We ran r2SCAN on a Ga atom (bonded to 4 O; 3.69 Å from the defect) at an O vacancy (charge 0; the missing O was bonded to 3 In and 1 Ga; nearest metals In at 1.5 Å, In at 2.1 Å, Ga at 2.5 Å, In at 2.8 Å and Ga at 3.5 Å) in a-InGaZnO4 (remark: not checked against measurements; a learned potential made the glass; with the core hole its sign may differ) and found that its Ga 1s BE shift (initial state only) vs. mean Ga BE of the defect-free film is 0.04 eV and its Ga 1s BE shift (initial state only, same atom, defective minus pristine) is -0.04 eV.

We ran r2SCAN ΔSCF on r2SCAN+rVV10 geometries on a C atom (in C2H5Zn; bonded to 3 H and C) of the adsorbed product of the step ZnEt2 → ZnEt* + Et* on clean Mo(110) surface (coverage 0.89 × 10¹⁴ cm⁻²) (remark: not checked against measurements; the product may have lower forms) and found that its initial-state part of the C 1s shift (relative to C bonded to 3 H and C in gaseous ZnEt2, after adding the adsorbate-free surface's work function) is 0.51 eV.

We ran LDA on the perovskite phase of LaLuO3 (space group Pnma, unstressed, pseudo-cubic axes ordered a ≤ b ≤ c, fixed-strain monodomain response at 0 K) and found that its minimum eigenvalue of the total (electronic + ionic) dielectric tensor is 25.2, its second-largest principal static dielectric constant is 28.5 and its largest eigenvalue of the static dielectric tensor is 33.7.

When the gas-phase reaction GeH3(OiPr) → GeH2(OiPr) + H is calculated with a collision-limit estimate on ωB97M(2)//PBE0-D3(BJ) (remark: not checked against measurements), the log10 k∞ (s⁻¹), upper bound, 200 °C is -21.5, the log10 k∞ (s⁻¹), upper bound, 300 °C is -14.8 and the log10 k∞ (s⁻¹), upper bound, 400 °C is -10.1.

When K in an interstitial position (K_i) in alpha-quartz SiO2 (space group P3221, trigonal) (total spin moment of 0 μB in the +1 charge state and 1 μB in the 0 charge state) is calculated with r2SCAN (remark: one charge is never the lowest (negative U); from an extrapolated curve; such values missed their lab check), the relaxation energy in charge state 0, from the equilibrium geometry of charge state +1 is 3.46 eV.

We ran r2SCAN on an In atom (bonded to 6 O; 2.85 Å from the defect) at interstitial H (charge +1; as a hydroxyl; nearest metals In at 2.6 Å, In at 2.6 Å, In at 2.7 Å, In at 2.8 Å and In at 2.8 Å) in In-Zn-O in the amorphous phase (In:Zn at. ratio 1:1) (remark: such values missed their lab check, which had only other elements; a learned potential made the glass; includes a lasting rearrangement of the glass) and found that its C_Q (e²qQ/h) of ¹¹⁵In is 289 MHz and its asymmetry ηQ of the quadrupole coupling tensor is 0.73.

We ran r2SCAN+rVV10 on a van der Waals heterostructure of monolayer MoS2 on polar monolayer Al2Se3 (α-In2Se3 structure) (2×2/√3×√3 interface, twist θ = 30°, polar sheet strained to commensurability, its P away from MoS2, contact on its CN = 6 side) (remark: not checked against measurements) and found that its valence band offset (MoS2 VBM minus polar-layer VBM) is 0.595 eV, its valence band edge Ev of MoS2 referenced to the vacuum level beneath the polar layer is -4.033 eV, its conduction band edge difference (MoS2 minus polar layer) is 0.501 eV and its ECB of MoS2 on the vacuum scale (zero in the vacuum beneath the polar layer) is -2.299 eV.

We ran PBE0-D3(BJ)//ωB97X-D3(BJ) on gaseous Al(NEtMe)3 (name: tris(ethylmethylamido)aluminium) (remark: not checked against measurements) and found that its IE_ad is 7.19 eV.

When the reaction chain-C6* → CCCC* + C2* on Ir(111) (chain-C6: a chain of bare carbon atoms) is calculated with RPBE//rev-vdW-DF2, the barrier height from the adsorbed reactant to the transition state is 2.24 eV.

We ran HSE06 band edges on the r2SCAN+rVV10 line-up on a shorted capacitor of wurtzite Al0.75Sc0.25N (0001) between Cu(111) electrodes (8 cation planes thick, ordered alloy with zigzag chains of the rarer cation, fcc Cu strained to fit the film, abrupt single-domain model) (remark: this method missed its lab check) and found that its φBn at the interface where P points from the electrode into the film is 2.46 eV, its φBn at the interface where P points from the film into the electrode is 2.53 eV, its p-type Schottky barrier with polarisation pointing away from the interface is 2.57 eV and its p-type Schottky barrier with polarisation pointing towards the interface is 2.50 eV.

We ran r2SCAN+rVV10 on the band of the antisymmetric N-H stretch of weakly hydrogen-bonded NH2 bonded to Si (one mode per cell) at the reacting site after the step N-H* + HfCp(NMe2)3 → N-Hf(C5H5)(NMe2)2* + HNMe2 on β-phase Si3N4 (0001) surface with areal densities of 6.0 NH2/nm² and 6.0 NH/nm² (supercell cross-section 1.5 nm²) (remark: such values missed their lab check in r2SCAN+rVV10; the product may have lower forms) and found that its ν̃_harm is 3599 1/cm and its harmonic freq. (deuterated, H → D) is 2653 1/cm.

When gaseous B(NMe2)2 (name: bis(dimethylamido)boron) is calculated with PBE0-D3(BJ)//ωB97X-D3(BJ) (remark: not checked against measurements; the ion is at best metastable), the adiabatic electron affinity EA_ad is -0.23 eV and the first VDE of the corresponding monoanion is 0.08 eV.

We ran scalar-relativistic r2SCAN on the He + Lu system (two neutral atoms in free space) (spin-polarized (unrestricted), lowest state found) (remark: spin-contaminated, so the true ground state's may differ) and found that its net number of unpaired electrons at 0.1 Å is 3, its net number of unpaired electrons at 0.125 Å is 3, its net number of unpaired electrons at 0.15 Å is 3 and its net number of unpaired electrons at 0.2 Å is 3.

When the reaction Hf(tfac)2* + Htfac(g) → Hf(tfac)3* + H* (on O) (tfac = trifluoroacetylacetonate) at a top Hf atom (originally bonded to 5 O) on clean amorphous HfO2 surface (1.19 nm^2 surface supercell) is calculated with rev-vdW-DF2//r2SCAN+rVV10 (remark: not checked against measurements; a state may be metastable; crowded by its periodic images; one patch of a glass that a learned potential made), the reaction energy of ligand uptake is -0.84 eV.

We ran ωB97X-D3(BJ) on gaseous PtMe2⁺ (doublet, cation of: dimethylplatinum) and found that its net atomic charge of platinum in the Hirshfeld scheme is 0.74 e, its charge per CH3 ligand (Hirshfeld) is 0.13 e, its Hirshfeld spin population on the Pt atom is 0.88 and its Hirshfeld ρs per Me ligand is 0.06.

When HF/GaAs(110) (8.9 molecules nm⁻² adsorbed on the clean surface) (1.35 nm^2 surface supercell) is calculated with r2SCAN+rVV10, the average Bader charge, before surface modification, on surface As atoms that receive 1 added H is -0.63 e, the mean QTAIM (Bader) atomic charge of surface As in the modified surface, 1 added H attached is -0.30 e, the dbb(As–Ga), mean over intact back bonds, before modification, surface As bonded to 1 added H is 2.435 Å and the dbb(As–Ga), mean over intact back bonds, after modification, surface As bonded to 1 added H is 2.450 Å.

When an O vacancy (charge +1; the missing O was bonded to 1 In, 1 Ga and 1 Zn; nearest metals Zn at 1.7 Å, Ga at 1.9 Å, In at 2.6 Å, Ga at 3.0 Å and Ga at 3.0 Å) in amorphous indium gallium zinc oxide with an atomic ratio of In:Ga:Zn = 1:3:2 is calculated with HSE06 on r2SCAN geometries (remark: not checked against measurements; a learned potential made the glass; this form is never the stable one in HSE06), the standard deviation σ of the entire In, Ga and H hyperfine pattern in ESR is 70.1 mT, the root-mean-square width of the entire electron spin resonance spectrum arising from indium, gallium and hydrogen hyperfine interactions (neglecting the nucleus that broadens it most) is 9.5 mT and the unpaired-spin participation ratio relative to the cell size (about 170 atoms) is 0.039.

When a C atom (bonded to 3 H and C; one of 2 alike) of intact adsorbed HNEt2 on amorphous Al2O3 with 7.2 OH groups/nm² (coverage 0.90 × 10¹⁴ cm⁻²) is calculated with r2SCAN on r2SCAN+rVV10 geometries (remark: one small patch, and a learned potential made the glass; the surface is metastable, as it has a lower form), the Bader charge on C in the ground state is 0.01 e, the q_Bader(C) with the core hole (hole charge included) is -1.10 e, the ΔN_Bader of the adsorbate (core-hole state minus ground state, overestimates charge transfer) is 0.08 and the CLS_max − CLS_min for C 1s over like atoms (initial state) is 0.20 eV.

We ran r2SCAN on HSE06 geometries on a Sb–C defect pair (Sb_Si–C_i) in Si (charge +2, spin 1/2, about Cs symmetry, nucleus: Si with 4 Si at 2.33 to 2.36 Å, 3.36 Å from the atom with the most spin, mean of 2 alike) (remark: the isotropic part lacks core polarization) and found that its Si-29 contact hyperfine constant is -21.0 MHz and its anisotropic ²⁹Si hyperfine constant b (A∥ = a + 2b) is -5.08 MHz.

When MoP (space group P-6m2) (WC-type structure, in tension along [2-1-10], other stresses relaxed) is calculated with r2SCAN (remark: not checked against measurements), the engineering strain at the peak of the tensile stress–strain curve is 15 %.

We ran r2SCAN + Boltzmann transport with electron-phonon scattering on L21 LuCu2In (remark: this method missed its lab check on Hall coefficients for a constant mean free path; may not be converged; the functionals disagree on the Hall coefficient's sign) and found that its ordinary Hall coefficient R0 in the weak-field limit at 295 K (negative for electron-like carriers) is -0.047 ×10⁻¹⁰ m³/C.

We ran RPBE on rescaled rev-vdW-DF2 geometries on B in place of one Mo atom 1.7 Å below the Si-terminated hexagonal MoSi2(10-11) surface (B relaxes off the site) (remark: the same calculation in rev-vdW-DF2 missed its lab check on pure metals; reference state: metastable, as the impurity lies lower away from the site) and found that its E_seg (vs. equivalent site 4.6 Å deep, negative when this site is preferred) is -1.93 eV.

We ran ωB97X-D3(BJ) on the transition state for gas-phase oxidative addition of CH3CH2I to RhCl(PF3) to give Rh(C2H5)ClI(PF3) (along the triplet reaction coordinate) and found that its breaking carbon–iodine bond distance is 2.49 Å, its C–I Mayer BO (bond being broken) is 0.52, its bond-forming Rh···C distance is 2.12 Å, its Mayer bond order (MBO) of the Rh–C bond being formed is 0.59, its bond-forming Rh···I distance is 2.63 Å and its Mayer bond order (MBO) of the Rh–I bond being formed is 0.78.

When interstitial boron at the coincidence boundary between RuAl(110) and the Ta-terminated (0001) surface of WC-type TaN (most stable interstitial configuration, interfacial area of 1.51 nm² per solute, 6:10 surface-cell matching, rotated 24.7°, strains of 1.6% and -0.5% applied to TaN) is calculated with r2SCAN (remark: not checked against measurements; an idealized interface, with no sites tried inside the TaN), the E_seg relative to a bulk RuAl interstitial site (negative = bound) is -0.79 eV.

We ran LDA on polar orthorhombic (Pca21) HfO2 with Sr on 6.25% of the cation sites and compensating vacancies on 3.12% of the O sites, with the dopants filling adjacent cation planes in turn, normal to the polar phase's b axis (stress-free, Hf30Sr2O62 cell, single domain, axis 1 the long one and 3 along the polarization as counted from fluorite) (remark: not checked against measurements) and found that its d33 is -1.7 pm/V, its d31 is -2.0 pm/V, its d32 is -2.0 pm/V, its d15 is -3.2 pm/V, its d24 is 6.1 pm/V and its effective d33,f of a film clamped by its substrate, along c is -2.99 pm/V.

When the gas-phase dissociative electron attachment e⁻ + GaMeCl2 → GaMeCl⁻ + Cl is calculated with r2SCAN-D4//ωB97X-D3(BJ) (remark: not checked against measurements), the Eth (thermochemical, 0 K) is 2.59 eV.

When the gas-phase reaction HfBr4 + HF → HfFBr3 + HBr is calculated with ωB97M(2)//PBE0-D3(BJ), the ΔrH(298 K) is -17.4 kJ mol⁻¹.

When the reaction Al(hfac)(CH3)2* → Al(CH3)2* + hfac* on Rh(111) (hfac: hexafluoroacetylacetonate) is calculated with RPBE//rev-vdW-DF2 (remark: DFT didn't follow the whole path), the ETS − E(gas-phase reactant) is 1.16 eV.

When the gas-phase dissociative ionization e⁻ + InH3(NHMe2) → InH2(NHMe2) + H⁺ + 2 e⁻ is calculated with ωB97M-V//ωB97X-D3(BJ) (remark: not checked against measurements), the Eth (thermochemical, 0 K) is 16.66 eV.

When the reaction C3H7Cl2Si* + H2O → C3H8Cl2Si + OH* at a full inhibitor layer of trichloro(propyl)silane (bound by Si(nPr)Cl3 → SiC3H7Cl2* + Cl*; 2.0 per nm²) on clean Cu(111) surface (at a gas pressure of 10 Pa, in a 1.48 nm² simulation cell) is calculated with transition-state theory on rev-vdW-DF2//r2SCAN+rVV10 (remark: r2SCAN+rVV10 missed its lab check on layers' densities and losses), the log10 kr (reverse reaction, kr in s⁻¹) at 250 °C is 6.0, the Arrhenius activation energy for desorption of the gaseous product at 250 °C is 0.57 eV, the common logarithm of k_des in s⁻¹ for the volatile product at 250 °C is 11.4 and the log10 of the reaction probability per impingement at T = 250 °C is -11.9.

We ran HSE06 on F in an interstitial position (F_i) in Ge (energetically preferred configuration in each charge state) (remark: a charge isn't stable at this strain) and found that its charge transition level ε(+1/-1) relative to the VBM at -2% biaxial strain in the (001) plane, most favorable defect orientation is -0.017 eV.

We ran r2SCAN+rVV10 on bis(ethylbenzene)molybdenum adsorbed on a full inhibitor layer of bis(dimethylamino)dimethylsilane (bound by SiMe2(NMe2)2 → SiC4H12N* + C2H6N*; 1.1 per nm²) on bare TiN(100) surface (simulation cell cross-section 1.78 nm²) (remark: not checked against measurements; a structure isn't fully relaxed) and found that its E_ads of the molecule (negative = bound) is -0.83 eV.